First-principles data

Task: estimate the PBEsol at r2SCAN's lattice result for a N–Al defect pair (NO–AlSc) in cubic Sc<sub>2</sub>O<sub>3</sub> (q = 0, point group C1).
Answer: d(N–Al) at the defect 1.977 angstrom and average distance between the defect Al atom and 4 neighboring O atoms 1.987 angstrom